Simulation summary

At the SCAN+rVV10 level, orthorhombic ordered In0.625Ga0.375As (space group Pmm2) (ordered, space group Pmm2, 54% unlike pairs) (remark: doubtful: it includes the strain energy of another functional's geometry) shows an energy relative to the Pmm2 order with 38% unlike pairs of 0.112 meV/atom.